DFT results

hexagonal Hf3 Mn1 Sc3 Se1 Te1 (No. 174) (magnetic ordering: ferromagnetic) was studied in r²SCAN, where its net magnetic moment μ equals 0.24 Bohr magnetons per atom.